Computed values

1. monoclinic zirconium oxide (#14), complex formed by Al replacing Zr and Y replacing Zr, charge -1, spin 1/2, about C1 symmetry, nucleus: Zr with 7 O at 2.08 to 2.22 Å, 3.2 Å from the atom with the most spin: HSE06 (remark: this charge is never the stable one; the isotropic part is numerically unsure by about 3 MHz; the isotropic part lacks core polarization) smallest-magnitude principal value of the ⁹¹Zr hyperfine tensor 4.67 MHz, ⁹¹Zr principal hyperfine coupling constant of intermediate magnitude 4.98 MHz, ⁹¹Zr principal hyperfine coupling constant of largest magnitude 5.48 MHz
2. F_i in a-Ga-Zn-O (Ga:Zn = 1:2), site mean: DD-PBE0 (remark: a learned potential made the glass; not checked against measurements; a lower hop is often missed; one hop doesn't show how mobile it is) minimum F jump barrier, charge state -1 0.90 eV
3. 3C-carborundum, Taᵢ migration, path: the lowest for long-range travel, charge +4: HSE06 (remark: not checked against measurements) lowest eigenvalue of the saddle-point elastic dipole tensor relative to the orientation-averaged ground state (positive for lattice expansion) -5.1 eV, second-largest eigenvalue of the migration dipole tensor P_sad − ⟨P_gs⟩, ground state averaged over its orientations, positive sign for dilation 3.1 eV, ΔP_max, largest principal elastic dipole of the transition state after subtracting the orientation-averaged ground-state dipole (positive for dilatation of the crystal) 7.5 eV
4. B- and P-doped silica glass with B:P:Si = 3:2:14 (simulated as Si₂₈B₆P₄O₇₅), reaction P-O + CH3OH → P-OCH3 + H-O of one molecule with one P-O bond, unreacted molecule beside a typical bond of length 1.57 Å, where the P under attack has 4 O neighbors and the departing O has 1 P and 1 Si, at 123° to the bond: r²SCAN+rVV10 (remark: the glass is a bond-switching model) internuclear distance r between the attacked phosphorus and the leaving oxygen 1.56 Å, internuclear distance r between the attacked phosphorus and the oxygen of the attacking molecule 3.75 Å, O–H distance (O from the molecule, H the transferred atom) 0.98 Å, distance between the leaving O and the transferred H 3.51 Å
5. hafnium zirconate (#7), complex formed by La replacing Hf and an O vacancy, polar orthorhombic phase, Hf and Zr in alternate (001) planes, charge -2, spin 1/2, on the O site with 2 Hf and 1 Zr at a mean 2.11 Å, about C1 symmetry, nucleus: O with 2 Hf at 2.06 to 2.16 Å and 1 Zr at 2.12 Å, 4.78 Å from the atom with the most spin: r²SCAN on HSE06 geometries ¹⁷O quadrupole coupling constant 1.08 MHz, spin density integrated over the atom's Voronoi cell 0.026 electrons
6. FeF₃(01-12) (5-fold-coordinated site), reaction Fe* + 3 F* + HBr(g) → Fe vacancy + FeF2Br(g) + HF(g) at a top Fe atom (originally bonded to 5 F), A = 1.33 nm² per surface cell: RPBE//r²SCAN+rVV10 (remark: r2SCAN+rVV10 missed its lab check on which materials etch) overall reaction energy, normalised to the number of atoms removed 2.09 eV
7. GaAlSb₂ (#115), Ti interstitial defect, ordered alloy: HSE06 (remark: a lower state may be missing; a charge may not be stable; this method missed its lab check on levels) ZPL of the conduction-band-to-defect transition (initial charge state +2) 0.85 eV, reorganization energy for electron capture by the q = +2 defect 0.07 eV, PL band maximum ħω_max for radiative capture of a CBM electron in charge state +2 0.78 eV, luminescence band width at room temperature for capture of an electron by the defect with charge +2 0.14 eV
8. alpha-aluminium oxide, Rh replacing Al, charge -1, spin 1/2, about C1 symmetry, nucleus: O with 3 Al at 1.77 to 1.89 Å and 1 Rh at 2.16 Å, 2.16 Å from the atom with the most spin: PBEsol on HSE06 geometries ¹⁷O Fermi contact term -75.1 MHz, anisotropic part b of the ¹⁷O hyperfine interaction (A∥ = a_iso + 2b) -15.2 MHz, ¹⁷O quadrupole coupling constant 2.01 MHz, spin density integrated over the atom's Voronoi cell 0.095 electrons
9. amorphous phase of In-Ga-Zn-O with 2:3:1 cation stoichiometry, O atom (bonded to 2 In and 1 Ga; 3.50 Å from the defect) at an O vacancy holding one H (charge -1; as H on metal; the missing O was bonded to 1 In and 2 Ga; nearest metals Ga at 1.7 Å, In at 1.8 Å, Ga at 2.1 Å, Ga at 3.0 Å and Ga at 3.5 Å): r²SCAN (remark: such values missed their lab check; a learned potential made the glass; the structure isn't a minimum in HSE06; metals trap two of the electrons, and in HSE06 such forms are almost never as stable as charge +1; includes a lasting rearrangement of the glass) ¹⁷O C_Q 4.04 MHz, quadrupolar asymmetry 0.24
10. amorphous ternary oxide containing indium and gallium in a mole ratio of 1 to 5, O atom (bonded to 1 In and 2 Ga; 3.06 Å from the defect) at an O vacancy (charge +2; the missing O was bonded to 1 In and 2 Ga; nearest metals Ga at 2.2 Å, In at 2.3 Å, Ga at 2.7 Å, Ga at 2.9 Å and Ga at 3.3 Å): r²SCAN (remark: such values missed their lab check; a learned potential made the glass) ¹⁷O C_Q 6.63 MHz, quadrupolar asymmetry 0.24
11. zinc-blende gallium(III) arsenide, Zr replacing Ga, total magnetization (μB): 0 for q = +1, 1 for q = 0: r²SCAN (remark: such energies were too low in their lab check) vertical optical transition energy for electron ionization at q = 0 0.16 eV, vertical photoluminescence energy for hole capture at charge 0 0.80 eV, vertical photoionisation energy for hole release from charge state +1 0.95 eV
12. reaction Rh(CH2CHCH2)* → Rh* + CH2CHCH2* on Al/Rh-terminated RhAl(110) precovered with 3.0 Cl per nm², lateral cell area: 1.01 nm²: optB88-vdW//rev-vdW-DF2 (remark: the same calculation in rev-vdW-DF2 missed its lab check on clean surfaces' barriers; the layer rearranges into a higher form than its reference, and a lower one may exist; DFT didn't follow the whole path) activation energy (E_a) relative to the adsorbed reactant state 0.99 eV
13. amorphous In-Ga oxide (In:Ga = 1:1), O atom (bonded to 1 In and 2 Ga; 3.31 Å from the defect) at an O vacancy (charge +2; the missing O was bonded to 2 In and 1 Ga; nearest metals In at 2.3 Å, In at 2.4 Å, Ga at 3.3 Å, In at 3.4 Å and In at 3.6 Å): r²SCAN (remark: not checked against measurements; a learned potential made the glass; without the cell's charged background, about 0.2 eV higher per unit of positive charge; with the core hole its sign may differ) initial-state ΔBE(O 1s) vs. the O mean in the defect-free film 0.18 eV, ΔE_B(O 1s, initial state) with respect to the same site in the defect-free cell 0.23 eV
14. product complex of the gas-phase protolysis Ti(N(CH3)2)2Cl2 + HCOOH → Ti(N(CH3)2)(HCOO)Cl2 + HN(CH3)2, in the singlet electronic state: ωB97M-V//ωB97X-D3(BJ) (remark: not checked against measurements) relative enthalpy at 298 K (vs. separated reactants) -125.1 kJ/mol
15. reaction MoH2Cp2* → MoHCp2* + H* on Mo(321) precovered with 1.8 (Cp) per nm², lateral cell area: 1.67 nm²: r²SCAN+rVV10//rev-vdW-DF2 (remark: the same calculation in rev-vdW-DF2 missed its lab check on clean surfaces' barriers) transition-state destabilization relative to the clean surface, both energies referenced to the gas (positive = less stable) 1.21 eV
16. zinc-blende gallium(III) phosphide (#216), complex formed by a P vacancy and a H interstitial defect, charge +1, spin 1/2, about Cs symmetry, nucleus: Ga with 3 P at 2.34 to 2.37 Å, with the most spin: PBEsol on HSE06 geometries (remark: this charge is never the stable one; the isotropic part lacks core polarization) A_iso(⁶⁹Ga) 875 MHz, b(⁶⁹Ga) (axial hf term, A∥ = a + 2b) 55.3 MHz